reaction Ru(dmbd)* + O* → Ru(CH3C(CH)C(CH2)CH3)* + OH* on Ru(10-15), dmbd: 2,3-dimethylbutadiene | harmonic transition-state theory on optB88-vdW//rev-vdW-DF2 (remark: the same calculation in rev-vdW-DF2 missed its lab check on barriers) | log10 of the forward reaction rate per site in s⁻¹ at unit coverages and 200 °C: -2.6 | log10 of the forward reaction rate per site in s⁻¹ at unit coverages and 300 °C: 0.2 | log10 of the forward reaction rate per site in s⁻¹ at unit coverages and 400 °C: 2.2 | log₁₀(k_−1/s⁻¹), reverse step, per site with θ = 1 for each reacting adsorbate, T = 300 °C: 2.1
neutral O atom interacting with a neutral Zr atom in vacuum, lowest electronic state found, head-on collision, by centre-of-mass energy | scalar-relativistic MP2 (remark: not checked against measurements) | minimum interatomic separation R_min in a collision at 1 eV: 1.275 Å | minimum interatomic separation R_min in a collision at 3 eV: 1.245 Å | minimum interatomic separation R_min in a collision at 10 eV: 1.164 Å | minimum interatomic separation R_min in a collision at 30 eV: 1.027 Å | minimum interatomic separation R_min in a collision at 100 eV: 0.834 Å | minimum interatomic separation R_min in a collision at 1000 eV: 0.4326 Å
InGaZnO4 in P2/m, N on O's site next to a vacancy of O, with its cations ordered, in its lowest form at each charge | r²SCAN (remark: not checked against measurements) | V_rel (q = +1, EF = VBM): 3.3 Å3 | relaxation volume for q = +1, EF at the CBM: 6.5 Å3 | gradient of formation energy against tensile biaxial strain, (001) plane, charge +1, p-type limit (EF at VBM): -75 meV/% | linear coefficient of E_f(ε) for uniaxial stress in the [100] direction, ε > 0 in tension, charge state +1, εF at the VBM: -62 meV/%
beta-Si3N4 in P63/m, Zr on Si's site, neutral, 1e20 defects/cm³, averaged over directions | r2SCAN + T-matrix and Boltzmann transport (remark: this method missed its lab check; may not be converged in the phonon mesh; this method makes the pure crystal's conductivity far too high) | additional thermal resistivity at 300 K: 9.9 m K/kW
amorphous Al2O3 with 7.2 OH per nm², reaction [C2F3O2]* + MoO2Cl2 → Cl* + [C2F3O2]MoO2Cl* at a full inhibitor layer of CF3COOH (bound by CF3COOH + OH* → C2O2F3* + H2O; 3.6 per nm²), less one molecule per cell,, 1.11 nm² cell | ωB97M-V//r2SCAN+rVV10 (remark: not checked against measurements; one patch of a glass that a learned potential made; the slab has a lower form) | transition-state level, with the zero of energy at the separated reactants: 0.37 eV | activation barrier from the adsorbed state: 1.49 eV
reaction Al(CH2CHCH2)(N(CH3)2)2* → Al(N(CH3)2)2* + CH2CHCH2* on Al/Co-terminated CoAl(110) | harmonic transition-state theory on rev-vdW-DF2 (remark: this method missed its lab check on barriers; the program warned about an electronic state) | log10 k_fwd (s⁻¹) at 200 °C: 8.7 | log10 k_fwd (s⁻¹) at 300 °C: 9.6 | log10 k_fwd (s⁻¹) at 400 °C: 10.3
BN in F-43m, slip by 1/2[1-10] on (111), in the shuffle set, with 10×10²⁰ free electrons per cm³ | r²SCAN | slip vector magnitude: 2.552 Å
iridium in Fm-3m, No. 225, P interstitial migration | r2SCAN + harmonic transition-state theory (remark: not checked against measurements; the small cell strains the interstitial, raising its energy; the small cell strains the saddle, raising its energy; most of the impurity would be trapped at vacancies, so a measured diffusivity would be lower) | log10 diffusivity (m²/s, T = 100 °C): -36.9 | log10 diffusivity (m²/s, T = 400 °C): -23.2 | log10 diffusivity (m²/s, T = 800 °C): -16.8 | activation energy for diffusion from the Arrhenius slope at 400 °C: 2.28 eV | log₁₀[D₀/(m² s⁻¹)] at 400 °C: -6.1